Computed values

Al3Ga4As7 (Cm, No. 8), neutral As monovacancy (site 7 of 7), supercell size: 28 atoms, reference: pure elements
functional: PET-OMat-S (machine-learned potential)
formation energy: 3.0 eV

BiHg2Li (Fm-3m, No. 225), neutral Li-on-Hg antisite defect, supercell size: 32 atoms, reference: pure elements
functional: DFT (PBEsol)
formation energy: -0.5 eV

Cu4Pt (R-3m, No. 166), neutral Pt monovacancy, 35-atom cell, Cu-rich growth conditions
functional: MACE-MPA-0 (machine-learned potential)
formation energy: 1.2 eV

Bi2Sb2S3Se3 (Cm, No. 8), neutral Se monovacancy (site 2 of 3), supercell size: 30 atoms, reference: pure elements
functional: r2SCAN+rVV10
remark: doubtful: it includes the strain energy of another functional's geometry
formation energy: 1.7 eV

W2Ta2GeSi7 (Imm2, No. 44), neutral Si monovacancy (site 3 of 7), supercell size: 24 atoms, reference: pure elements
functional: DFT-LDA
remark: doubtful: it includes the strain energy of another functional's geometry
formation energy: 3.1 eV

γ-Zn11Ir2, neutral Zn-on-Ir antisite defect, 26-atom cell, Ir-rich growth conditions
functional: DFT (PBE)
remark: doubtful: it includes the strain energy of another functional's geometry
formation energy: 1.1 eV

PdPt3Si2 (Amm2, No. 38), neutral Pd monovacancy (site 1 of 2), supercell size: 36 atoms, reference: pure elements
functional: DFT (PBEsol)
formation energy: 1.2 eV

SnGeSi2O8 (C2), neutral O vacancy (site 3 of 4), 24-atom cell, from the pure elements
functional: PBEsol+D3
remark: doubtful: it includes the strain energy of another functional's geometry
formation energy: 3.9 eV

Zr2Hf3S3Se7 (P3m1, No. 156), neutral Se-on-S antisite defect (site 3 of 3), supercell size: 45 atoms, reference: pure elements
functional: rVV10
formation energy: 0.6 eV

FeB-type titanium monoboride, neutral Ti monovacancy, 32-atom cell, Ti-rich growth conditions
functional: MACE-MPA-0 (machine-learned potential)
formation energy: 4.2 eV

Li7Sn2 (Cmmm), neutral Sn-on-Li antisite (site 1 of 6), 36-atom cell, Li-rich
functional: PET-OMat-S (machine-learned potential)
formation energy: 2.5 eV

AlGaPSb (R3m, No. 160), neutral Ga monovacancy, biaxially strained by -2.25% in the (0001) plane (ordered-cell indices), supercell of 28 atoms, chemical potentials of the pure elements
functional: DFT (r2SCAN)
formation energy: 2.7 eV